Calculated properties

Cu2CdSiSe3S [Cm], (11-2) surface, ending in Cu over S, from the bulk band edges by HSE06 → CBM depth below vacuum 4.11 eV
chalcopyrite beryllium silicon nitride, (102)-oriented surface, BeSiN2-terminated, with BeSiN2 beneath, from the bulk band edges by r2SCAN → CBM depth below vacuum 2.94 eV
cesium hexachlorocerate(IV) [P-3m1, No. 164], (10-10)-oriented surface, CsCl-terminated, with 2 Cl beneath, from the bulk band edges by HSE06 → CBM depth below vacuum 4.15 eV
ordered Hg0.4Cd0.4Zn0.2Te [I-4m2, No. 119], (1110)-oriented surface, Hg2Cd2ZnTe5-terminated, with Hg2Cd2ZnTe5 beneath, from the bulk band edges by r2SCAN+rVV10 → CBM depth below vacuum 4.74 eV
AgLaSrSeS2 [Cmcm, No. 63], (001)-oriented surface, terminated by half a layer of SrAgSe, with S beneath, from the bulk band edges by HSE06 → CBM depth below vacuum 3.19 eV
Sn2H3CPO3Cl2 [P-1], (010) surface, ending in H over H, HC and SnPOCl, from the bulk band edges by r2SCAN+rVV10 → CBM depth below vacuum 2.11 eV
BaNb2O6 [Pmma], (100) surface, ending in half a plane of BaO over O, from the bulk band edges by HSE06 → CBM depth below vacuum 3.20 eV
magnesium aluminate [P3m1, No. 156], (11-20)-oriented surface, terminated by half a layer of AlO2, with MgAlO2 beneath, from the bulk band edges by HSE06 → CBM depth below vacuum 1.46 eV
ZnCa2N2 [I4/mmm, No. 139], (001)-oriented surface, Ca-terminated, with N beneath, from the bulk band edges by HSE06 → CBM depth below vacuum 0.82 eV
half-Heusler yttrium platinum antimonide, (110)-oriented surface, YPtSb-terminated, with YPtSb beneath, from the bulk band edges by r2SCAN → CBM depth below vacuum 3.26 eV
HfCuYS4 [Imma, No. 74], (110)-oriented surface, terminated by half a layer of Cu, with YHfS4 beneath, from the bulk band edges by HSE06 → CBM depth below vacuum 4.61 eV
thallium carbonate [C2/m, No. 12], (001)-oriented surface, O-terminated, with Tl beneath, from the bulk band edges by HSE06 → CBM depth below vacuum 2.59 eV
ordered Cd0.5Zn0.5SiAs2 [I-4, No. 82], (001)-oriented surface, terminated by half a layer of CdSi, with 2 As beneath, from the bulk band edges by HSE06 → CBM depth below vacuum 3.10 eV
4H-Ba0.5Sr0.5MnO3, (10-11)-oriented surface, terminated by O (out of BaO3), with Sr beneath, from the bulk band edges by r2SCAN+U → CBM depth below vacuum 3.15 eV
InIr2Nb2Sb [I-42d, No. 122], (001)-oriented surface, Nb2InSb-terminated, with 2 Ir beneath, from the bulk band edges by r2SCAN → CBM depth below vacuum 3.87 eV
MnMgY2O6 [C2/m, No. 12], (110)-oriented surface, terminated by half a layer of Mg, with O beneath, from the bulk band edges by r2SCAN+U → CBM depth below vacuum 1.82 eV